First-principles data

compound & space group & case & theory & remark & result \\
\hline
NbMnRu₂ & C2/m, no. 12 & - & BEEF-vdW & - & magnetic moment 0.95 μB/atom \\
InGa4Sb5 & Imm2 & (010) surface, 10.9 Å film & BEEF-vdW & - & electron affinity 4.19 eV \\
CdHgZnTe₃ & P3m1, no. 156 & In-on-Zn substitution (site 2 of 2), site fraction 1/8 & MS-B86bl & doubtful: it includes the strain energy of another functional's geometry & substitution energy 0.58 eV \\
Zr3Pd3GeSi2 & Imm2 & - & SevenNet-l3i5 (machine-learned potential) & - & shear modulus (Hill average) 32.34 GPa; Young's modulus (Hill average) 89.68 GPa; highest zone-centre vibration of the computed cell 263.7 cm⁻¹; Poisson's ratio (Hill average) 0.386; longitudinal speed of sound in a polycrystal 5.022 km/s; transverse speed of sound in a polycrystal 2.162 km/s \\
TaAu₅ & C2/m, no. 12 & (100) face, d_slab = 11.9 Å & r2SCAN+SOC & - & density of states within about 0.2 eV of the Fermi level 0.398 states/eV per atom \\
In₄SiCS₂ & I-42m, no. 121 & - & GGA-PBEsol & - & electron effective mass 0.06 m_e \\
LaYPt₂ & Amm2, no. 38 & (010) face, d_slab = 3.8 Å & r²SCAN & - & calculated band gap 0.00 eV \\
Sc₅PtNi₄ & P4/mmm, no. 123 & (101) face, d_slab = 9.3 Å & GGA-PBEsol & - & surface energy 1.96 J/m2 \\
Ru₄NiSi₅ & C2/m, no. 12 & (100) face, d_slab = 17.6 Å & HSE & - & work function 4.98 eV \\
Mn₂Rh₃Ge & - & thin (010)-oriented layer, ≈13-Å-thick layer with the outermost Mn substituted by Re, indices in the ordered crystal's lattice basis & HSEsol & - & density of states within about 0.2 eV of the Fermi level 0.256 states/eV per atom; spin polarisation near the Fermi level 19.03 %; largest spin moment on one atom 4.207 μB \\
Cs₂IrPdO₆ & P-3m1, no. 164 & neutral Pd self-interstitial, 30 atoms/cell & HSE & not the ground state & calculated widest gap near the Fermi level 0.628 eV; calculated gap between filled and empty levels 0.209 eV; net spin moment of the cell 9 μB; largest spin moment on one atom 1.188 μB \\
Ta2CrFe2Ru & C2/m & - & LDA & - & density of states within about 0.4 eV of the Fermi level 1.235 states/eV per atom; spin polarisation near the Fermi level -7.08 %; largest spin moment on one atom 0.532 μB \\